Computed values

We ran PET-OMat-S (machine-learned potential) on Ba$_{6}$RuPtPd$_{8}$Au$_{8}$ (P2) and found that its energy of formation is -0.48 eV/atom.

We ran PBEsol on the Fe-Co-Ga compound Fe$_{4}$CoGa (P4/mmm) and found that its energy of formation is -0.05 eV/atom.

When orthorhombic YInO$_{3}$ is calculated with r2SCAN+D3(BJ), the energy of formation is -2.87 eV/atom.

When NaAgF2 (C2/m) is calculated with r2SCAN+D4, the energy of formation is -2.03 eV/atom.

We ran PBEsol on Zn$_{2}$VO$_{4}$ (zinc vanadium oxide) (C2/m) and found that its energy of formation is -1.77 eV/atom.

When Pt5In2 (Cccm) is calculated with PBEsol, the energy of formation is -0.35 eV/atom.

We ran PET-MAD-S 1.6 (machine-learned potential) on the Ca-Cu compound CaCu$_{3}$ (R-3m) and found that its energy of formation is -0.08 eV/atom.

When NbW$_{3}$Ni$_{4}$Ge$_{4}$ (niobium tungsten nickel germanide) (Pm) is calculated with r2SCAN+rVV10, the energy of formation is -0.17 eV/atom.